DFT results

We ran r²SCAN+rVV10 on rescaled rev-vdW-DF2 geometries on the Si/Ti-terminated (131) surface of C54-type TiSi2 containing one Cl-on-Ti point defect 4.6 Å deep (a < b < c setting, Cl relaxes off-site) (remark: the same calculation in rev-vdW-DF2 missed its lab check on pure metals; a host atom moved far off its site; metastable, as a structure with a displaced host atom lies lower) and found that its substitution energy (Cl taken from gaseous HCl minus ½ H2, Ti returned to solid Ti) is 5.42 eV.
We ran r2SCAN on substitutional Sb solute on the Te site at a coherent (111) twin boundary in zinc telluride (F-43m, #216) (rotational twin, defect charge q = -1) and found that its Bader charge of Sb (on the site nearest the fault plane) is -0.48 e, its distance from Sb to its nearest atom (on the site nearest the fault plane) is 2.552 Å, its Bader charge of Sb (far from the fault) is -0.48 e and its distance from Sb to its nearest atom (far from the fault) is 2.551 Å.